Computed values

GFN1-xTB (tight binding) predicts that AlInP2 (P-4m2) has a mixing energy relative to InP and AlP in the F-43m structure of -193.2 meV per atom.

PW91 gives AlIn3P4 (P-43m) (remark: doubtful: it includes the strain energy of another functional's geometry) a mixing energy relative to InP and AlP in the F-43m structure of 10.12 meV per atom.